compound & space group & system & method & remark & ΔE$_{f}$ [eV] \\
\hline
Sc$_{3}$PdCu$_{8}$ & P3m1 & neutral palladium-on-copper antisite defect ($\mathrm{Pd_{Cu}}$) (site 3 of 4), 36-atom supercell, referenced to the pure elements & DFT (PBEsol) & - & -0.78 \\
ordered W$_{0.8}$Mo$_{0.2}$S$_{2}$ & R3m & neutral tungsten vacancy ($\mathrm{V_{W}}$) (site 4 of 4), 45-atom supercell, referenced to the pure elements & r²SCAN+D3(BJ) & - & 6.13 \\
Mo15Co & Pm-3m & neutral Mo vacancy (site 4 of 4), 32-atom cell, Mo-rich & DFT (r2SCAN) & doubtful & 2.86 \\
Ga5BAs6 & Cm & neutral As vacancy (site 3 of 6), 72-atom cell, from the pure elements & DFT (r2SCAN) & doubtful & 3.07 \\
AlB2PAs2 & Imm2 & neutral As vacancy, 30-atom cell, from the pure elements & SCAN+rVV10 & doubtful: it includes the strain energy of another functional's geometry & 4.64 \\
Sc$_{2}$Ga$_{2}$Al & P4/mbm & neutral gallium vacancy ($\mathrm{V_{Ga}}$), 30-atom supercell, referenced to the pure elements & MS-B86bl & doubtful: it includes the strain energy of another functional's geometry & 1.69 \\
Ca$_{2}$Mg$_{3}$La & P4/mmm & neutral magnesium-on-lanthanum antisite defect ($\mathrm{Mg_{La}}$), 72-atom supercell, referenced to the pure elements & MS-B86bl & doubtful: it includes the strain energy of another functional's geometry & 0.27 \\
LaZnSi & I41md & neutral Si vacancy, 30-atom cell, from the pure elements & DFT (PBEsol) & - & 2.38 \\
NbW$_{3}$Mo$_{2}$C$_{3}$ & P3m1 & neutral carbon self-interstitial ($\mathrm{C_{i}}$), 36-atom supercell, referenced to the pure elements & r²SCAN+SOC & doubtful: it includes the strain energy of another functional's geometry & 0.82 \\
Sr$_{2}$TlInI$_{6}$ & R3 & neutral strontium vacancy ($\mathrm{V_{Sr}}$) (site 2 of 2), 30-atom supercell, referenced to the pure elements & DFT (PBEsol) & - & 4.84 \\
K$_{6}$MnTe$_{4}$ & P6$_{3}$mc & neutral tellurium vacancy ($\mathrm{V_{Te}}$) (8-fold site), 44-atom supercell, referenced to the pure elements & r²SCAN+rVV10 & doubtful: it includes the strain energy of another functional's geometry & 4.16 \\
I & P2/c & neutral Xe interstitial, 32-atom cell, from the pure elements & HSE06+D3(BJ) & doubtful: it includes the strain energy of another functional's geometry & 1.51 \\
AuCu$_{2}$Sn$_{3}$ & R$\bar{3}$c & neutral copper vacancy ($\mathrm{V_{Cu}}$), 24-atom supercell, referenced to the pure elements & SG4 & doubtful: it includes the strain energy of another functional's geometry & 0.50 \\
Nb$_{3}$Mo$_{4}$ & R3m & neutral molybdenum-on-niobium antisite defect ($\mathrm{Mo_{Nb}}$) (site 3 of 3), 28-atom host supercell, Mo-rich regime & BEEF-vdW & doubtful: it includes the strain energy of another functional's geometry & -0.20 \\
ordered PbSe$_{0.25}$Te$_{0.75}$ & Pm & neutral selenium-on-tellurium antisite defect ($\mathrm{Se_{Te}}$) (site 1 of 3), 32-atom supercell, referenced to the pure elements & TM & doubtful: it includes the strain energy of another functional's geometry & -0.13 \\
BaAuSn & Imm2 & neutral oxygen interstitial ($\mathrm{O_{i}}$), 24-atom supercell, referenced to the pure elements & DFT (PBEsol) & - & -2.99 \\